1. LiCuIn₄P₂S₄ in Pmn2₁, No. 31: PET-OMat-S (machine-learned potential) G_VRH 24.37 GPa, isotropic Young's modulus in the Voigt–Reuss–Hill (VRH) scheme 63.18 GPa, highest zone-center phonon frequency of the computed cell 378.2 cm⁻¹, Poisson's ratio (Voigt–Reuss–Hill average) 0.296, polycrystalline longitudinal sound velocity 4.477 km/s, S-wave velocity of the polycrystalline material 2.410 km/s
2. Ta₅Nb₃Co₈ in Cm, No. 8: MACE-MPA-0 (machine-learned potential) G_VRH 60.37 GPa, isotropic Young's modulus in the Voigt–Reuss–Hill (VRH) scheme 165.9 GPa, highest zone-center phonon frequency of the computed cell 220.1 cm⁻¹, ΔE_mix vs. Cmcm TaCo and Cmcm NbCo 0.593 meV/atom, Poisson's ratio (Voigt–Reuss–Hill average) 0.374, polycrystalline longitudinal sound velocity 4.998 km/s
3. Y₂Ti₂Ga₂B in C2/m, No. 12: MACE-MPA-0 (machine-learned potential) G_VRH 26.74 GPa, isotropic Young's modulus in the Voigt–Reuss–Hill (VRH) scheme 69.34 GPa, highest zone-center phonon frequency of the computed cell 515.0 cm⁻¹, Poisson's ratio (Voigt–Reuss–Hill average) 0.297, polycrystalline longitudinal sound velocity 4.293 km/s, S-wave velocity of the polycrystalline material 2.309 km/s
4. Sc2InGa2N5 in C2/m: PBEsol G_VRH 119.3 GPa, isotropic Young's modulus in the Voigt–Reuss–Hill (VRH) scheme 299.8 GPa, Poisson's ratio (Voigt–Reuss–Hill average) 0.257, polycrystalline longitudinal sound velocity 7.568 km/s, S-wave velocity of the polycrystalline material 4.330 km/s
5. Ti2WNi in P4/mmm: MACE-MPA-0 (machine-learned potential) G_VRH 48.86 GPa, isotropic Young's modulus in the Voigt–Reuss–Hill (VRH) scheme 132.4 GPa, single-crystal elastic constant C11 221.4 GPa, single-crystal elastic constant C12 129.8 GPa, single-crystal elastic constant C13 109.2 GPa, single-crystal elastic constant C33 232.6 GPa
6. MgZr₃ in R-3m, No. 166: EAM (force field) G_VRH 28.71 GPa, isotropic Young's modulus in the Voigt–Reuss–Hill (VRH) scheme 77.53 GPa, single-crystal elastic constant C11 141.6 GPa, single-crystal elastic constant C12 69.85 GPa, single-crystal elastic constant C13 51.31 GPa, single-crystal elastic constant C33 147.5 GPa
7. K₂SnSeTe in P2₁/m, No. 11: PET-OMat-S (machine-learned potential) G_VRH 4.76 GPa, isotropic Young's modulus in the Voigt–Reuss–Hill (VRH) scheme 12.66 GPa, Poisson's ratio (Voigt–Reuss–Hill average) 0.330
8. scheelite-type yttrium vanadate: PET-MAD-S 1.6 (machine-learned potential) G_VRH 62.28 GPa, isotropic Young's modulus in the Voigt–Reuss–Hill (VRH) scheme 163.9 GPa, single-crystal elastic constant C11 242.6 GPa, single-crystal elastic constant C12 124.0 GPa, single-crystal elastic constant C13 99.27 GPa, single-crystal elastic constant C33 213.4 GPa [measured: YVO4 (I41/amd): Young's modulus = 133 GPa]
9. PbSi₂Ge₃ in C222₁, No. 20: PET-OMat-S (machine-learned potential) G_VRH 36.65 GPa, isotropic Young's modulus in the Voigt–Reuss–Hill (VRH) scheme 90.25 GPa, highest zone-center phonon frequency of the computed cell 370.6 cm⁻¹, Poisson's ratio (Voigt–Reuss–Hill average) 0.231, polycrystalline longitudinal sound velocity 4.440 km/s, S-wave velocity of the polycrystalline material 2.625 km/s
10. Sn₃GeSi₉C in Cm, No. 8: r2SCAN G_VRH 52.88 GPa, isotropic Young's modulus in the Voigt–Reuss–Hill (VRH) scheme 130.1 GPa, ΔE_mix vs. Cm Ge₄Si₉C and Cm Sn₄Si₉C 6.083 meV/atom, Poisson's ratio (Voigt–Reuss–Hill average) 0.230, polycrystalline longitudinal sound velocity 6.225 km/s, S-wave velocity of the polycrystalline material 3.686 km/s
11. CoAgAl₂ in P-3m1, No. 164: PET-OMat-S (machine-learned potential) G_VRH 53.83 GPa, isotropic Young's modulus in the Voigt–Reuss–Hill (VRH) scheme 137.5 GPa, single-crystal elastic constant C11 164.3 GPa, single-crystal elastic constant C12 70.49 GPa, single-crystal elastic constant C13 64.18 GPa, single-crystal elastic constant C33 203.3 GPa
12. Sc₂Ag₃ in I4/mmm, No. 139: MACE-MPA-0 (machine-learned potential) G_VRH 37.57 GPa, isotropic Young's modulus in the Voigt–Reuss–Hill (VRH) scheme 98.00 GPa, single-crystal elastic constant C11 113.2 GPa, single-crystal elastic constant C12 77.89 GPa, single-crystal elastic constant C13 66.05 GPa, single-crystal elastic constant C33 106.9 GPa
13. LaYBiTe in R3m: PET-MAD-S 1.6 (machine-learned potential) G_VRH 22.31 GPa, isotropic Young's modulus in the Voigt–Reuss–Hill (VRH) scheme 58.05 GPa, single-crystal elastic constant C11 80.04 GPa, single-crystal elastic constant C12 28.80 GPa, single-crystal elastic constant C13 40.49 GPa, single-crystal elastic constant C33 59.74 GPa
14. GaS in C2/m: r2SCAN+D3(BJ) G_VRH 25.25 GPa, isotropic Young's modulus in the Voigt–Reuss–Hill (VRH) scheme 62.50 GPa
15. Ca₂PdPtO₆ in P312, No. 149: SevenNet-0 (machine-learned potential) G_VRH 32.70 GPa, isotropic Young's modulus in the Voigt–Reuss–Hill (VRH) scheme 87.85 GPa, highest zone-center phonon frequency of the computed cell 606.6 cm⁻¹, ΔE_mix vs. P6322 CaPdO₃ and P6322 CaPtO₃ -3.716 meV/atom, Poisson's ratio (Voigt–Reuss–Hill average) 0.343, polycrystalline longitudinal sound velocity 4.936 km/s
16. Mn3FeBC3 in Pm: MACE-MPA-0 (machine-learned potential) G_VRH 96.24 GPa, isotropic Young's modulus in the Voigt–Reuss–Hill (VRH) scheme 246.7 GPa, highest zone-center phonon frequency of the computed cell 639.1 cm⁻¹, Poisson's ratio (Voigt–Reuss–Hill average) 0.281, polycrystalline longitudinal sound velocity 6.737 km/s, S-wave velocity of the polycrystalline material 3.716 km/s
17. BaSrNH in Cm, No. 8: MACE-MPA-0 (machine-learned potential) G_VRH 16.82 GPa, isotropic Young's modulus in the Voigt–Reuss–Hill (VRH) scheme 44.47 GPa, highest zone-center phonon frequency of the computed cell 645.6 cm⁻¹, ΔE_mix vs. P-3m1 Ba₂NH and P-3m1 Sr₂NH 12.14 meV/atom, Poisson's ratio (Voigt–Reuss–Hill average) 0.322, polycrystalline longitudinal sound velocity 3.794 km/s
18. barium cobaltate (BaCoO₃) in Cmcm, No. 63: CHGNet 0.3.0 (machine-learned potential) G_VRH 17.21 GPa, isotropic Young's modulus in the Voigt–Reuss–Hill (VRH) scheme 45.17 GPa, Poisson's ratio (Voigt–Reuss–Hill average) 0.312, polycrystalline longitudinal sound velocity 3.482 km/s, S-wave velocity of the polycrystalline material 1.819 km/s, Debye characteristic temperature from elastic data 242.5 K
19. Rb₂MgI₄ in I4/mmm, No. 139: PBEsol G_VRH 5.40 GPa, isotropic Young's modulus in the Voigt–Reuss–Hill (VRH) scheme 14.35 GPa, single-crystal elastic constant C11 27.39 GPa, single-crystal elastic constant C12 5.34 GPa, single-crystal elastic constant C13 8.47 GPa, single-crystal elastic constant C33 27.12 GPa
20. MgPbBr₄ in P2/m, No. 10: MACE-MPA-0+D3(BJ) (machine-learned potential) G_VRH 9.01 GPa, isotropic Young's modulus in the Voigt–Reuss–Hill (VRH) scheme 22.79 GPa, Poisson's ratio (Voigt–Reuss–Hill average) 0.265
21. InTaO₃ in C2/m, No. 12: PBEsol G_VRH 13.94 GPa, isotropic Young's modulus in the Voigt–Reuss–Hill (VRH) scheme 36.97 GPa, Poisson's ratio (Voigt–Reuss–Hill average) 0.326, polycrystalline longitudinal sound velocity 2.776 km/s, S-wave velocity of the polycrystalline material 1.411 km/s
22. Hf₂ZrS₃Se₃ in R3, No. 146: PET-OMat-S+D3(BJ) (machine-learned potential) G_VRH 28.00 GPa, isotropic Young's modulus in the Voigt–Reuss–Hill (VRH) scheme 68.34 GPa, single-crystal elastic constant C11 126.2 GPa, single-crystal elastic constant C12 28.96 GPa, single-crystal elastic constant C13 12.07 GPa, single-crystal elastic constant C33 49.75 GPa
23. LiIn₂BiSe₂ in I-4m2, No. 119: PET-OMAD-S (machine-learned potential) G_VRH 9.76 GPa, isotropic Young's modulus in the Voigt–Reuss–Hill (VRH) scheme 26.60 GPa, Poisson's ratio (Voigt–Reuss–Hill average) 0.363, polycrystalline longitudinal sound velocity 2.829 km/s, S-wave velocity of the polycrystalline material 1.312 km/s, Debye characteristic temperature from elastic data 142.4 K
24. Pb3CdTe4 in Cmmm: PET-OMAD-S (machine-learned potential) G_VRH 19.63 GPa, isotropic Young's modulus in the Voigt–Reuss–Hill (VRH) scheme 51.22 GPa, Poisson's ratio (Voigt–Reuss–Hill average) 0.304, polycrystalline longitudinal sound velocity 2.930 km/s, S-wave velocity of the polycrystalline material 1.554 km/s, Debye characteristic temperature from elastic data 163.2 K
25. LiMgSc₈Ag₂Zn₄ in P2/m, No. 10: MACE-MPA-0 (machine-learned potential) G_VRH 32.52 GPa, isotropic Young's modulus in the Voigt–Reuss–Hill (VRH) scheme 82.73 GPa, highest zone-center phonon frequency of the computed cell 314.6 cm⁻¹, ΔE_mix vs. R-3m MgSc₄AgZn₂ and R-3m LiSc₄AgZn₂ -0.954 meV/atom, Poisson's ratio (Voigt–Reuss–Hill average) 0.272, polycrystalline longitudinal sound velocity 4.783 km/s
26. Cd₅S₄Se in I-4, No. 82: PET-MAD-S 1.6 (machine-learned potential) G_VRH 14.62 GPa, isotropic Young's modulus in the Voigt–Reuss–Hill (VRH) scheme 40.48 GPa, single-crystal elastic constant C11 73.89 GPa, single-crystal elastic constant C12 47.81 GPa, single-crystal elastic constant C13 53.22 GPa, single-crystal elastic constant C33 68.08 GPa
27. Sc₄AsP₂Se in P4/mmm, No. 123: MACE-MPA-0 (machine-learned potential) G_VRH 67.18 GPa, isotropic Young's modulus in the Voigt–Reuss–Hill (VRH) scheme 162.5 GPa, highest zone-center phonon frequency of the computed cell 281.9 cm⁻¹, ΔE_mix vs. Pm-3m Sc₄As₃Se and Pm-3m Sc₄P₃Se 6.743 meV/atom, Poisson's ratio (Voigt–Reuss–Hill average) 0.209, polycrystalline longitudinal sound velocity 6.591 km/s
28. CrCo₃Rh₅ in Imm2, No. 44: MACE-MPA-0 (machine-learned potential) G_VRH 123.2 GPa, isotropic Young's modulus in the Voigt–Reuss–Hill (VRH) scheme 313.5 GPa, highest zone-center phonon frequency of the computed cell 216.0 cm⁻¹, ΔE_mix vs. I4/mmm CrRh₈ and I4/mmm CrCo₈ 45.55 meV/atom, Poisson's ratio (Voigt–Reuss–Hill average) 0.272, polycrystalline longitudinal sound velocity 6.108 km/s
29. Fe₂Ni₃Al₃ in Amm2, No. 38: PET-OMat-S (machine-learned potential) G_VRH 64.05 GPa, isotropic Young's modulus in the Voigt–Reuss–Hill (VRH) scheme 170.3 GPa, highest zone-center phonon frequency of the computed cell 370.5 cm⁻¹, Poisson's ratio (Voigt–Reuss–Hill average) 0.329, polycrystalline longitudinal sound velocity 6.238 km/s, S-wave velocity of the polycrystalline material 3.147 km/s
30. Ta₆Cr₅Mn in Immm, No. 71: SevenNet-0 (machine-learned potential) G_VRH 24.69 GPa, isotropic Young's modulus in the Voigt–Reuss–Hill (VRH) scheme 71.65 GPa, Poisson's ratio (Voigt–Reuss–Hill average) 0.451, polycrystalline longitudinal sound velocity 4.583 km/s, S-wave velocity of the polycrystalline material 1.368 km/s, Debye characteristic temperature from elastic data 189.5 K
31. BaSrAl₄O₈ in Imm2, No. 44: PBEsol G_VRH 49.24 GPa, isotropic Young's modulus in the Voigt–Reuss–Hill (VRH) scheme 124.5 GPa, Poisson's ratio (Voigt–Reuss–Hill average) 0.265
32. In₆Bi₂SbSe₃ in C2/m, No. 12: PET-MAD-S 1.6 (machine-learned potential) G_VRH 28.18 GPa, isotropic Young's modulus in the Voigt–Reuss–Hill (VRH) scheme 72.54 GPa, highest zone-center phonon frequency of the computed cell 155.6 cm⁻¹, Poisson's ratio (Voigt–Reuss–Hill average) 0.287, polycrystalline longitudinal sound velocity 3.574 km/s, S-wave velocity of the polycrystalline material 1.953 km/s